Simulation summary

| Compound | Space group | System | Method | Remark | Ionization energy [eV] | expt. |
|---|---|---|---|---|---|---|
| Bi2Sb2S3Te3 | - | sheet | DFT-r2SCAN | doubtful | 6.25 | - |
| (11-20) InBP2 surface | P3m1 | thickness t = 7.3 Å | DFT-PBE | - | 4.85 | - |
| SnGe3 | R3m | (11-20) surface, 6.3 Å film, hydrogen-capped | DFT (LDA) | - | 4.36 | - |
| (001) Zn2As3I surface | C2/c | thickness t = 3.9 Å | MS2 | - | 5.16 | - |
| lithium iodide | - | (110) thin film, approximately 10 Å thick, with Ag on the outermost Li sites | DFT-PBEsol | - | 5.88 | - |
| α-SnO | P4/nmm | sheet, 3 layers | PBE+D3(BJ) | - | 4.28 | SnO (P4/nmm): ionisation energy = 4.65 eV (film, p-type, measured in air, photoelectron spectroscopy in air) |
| (11-20) LaY2LuO6 surface | P3m1 | thickness t = 3.7 Å | DFT-r2SCAN | - | 4.67 | - |
| ZrO2 | Pca21 | (100) surface, 10.5 Å film | DFT-PBEsol | - | 7.34 | - |